Simulation summary

According to optB88-vdW on rev-vdW-DF2 geometries, an ordered monolayer of the carboxylic acid C7HF5O2 (R-COOH → RCOO* + ½ H2, R = pentafluorophenyl) on bare Ir(111) (3.93 molecules per nm², 2 per cell) (remark: not checked against measurements; noisy by about 0.05 eV) has a surface work function prior to functionalisation of 5.77 eV.
At the DFT (r2SCAN) level, an ordered alloy formed by replacing 1 out of every 16 Cu atoms with Bi in copper [Fm$\bar{3}$m] (neutral Cu15Bi cell of symmetry Im-3m, in tension along [110], other stresses relaxed) shows a relative change in volume ΔV/V$_{0}$ under 8.1% tensile strain of 1.1 %, a relative change in volume ΔV/V$_{0}$ under 8.8% tensile strain of 1.1 % and a relative change in volume ΔV/V$_{0}$ under 10% tensile strain of 0.9 %.
At the hybrid DFT (HSE06) level, Se on O's site in HfSiO4 [I41/amd] (with the pure elements as reservoirs) (remark: not checked against measurements) shows a formation energy at the VBM for charge state -2 of 19.09 eV.
According to LAK on r2SCAN geometries, In2O3 (Ia-3) with Sb on 1.56% of the In sites (4.8×10²⁰ cm⁻³) (periodic array of neutral dopants, site beside 6 O, at the undoped r2SCAN lattice, no spin-orbit coupling) (remark: the same calculation in HSE06 missed its lab check) has a calculated E$_{g}$(doped) − E$_{g}$(undoped), taken between host-like band edges of -0.092 eV.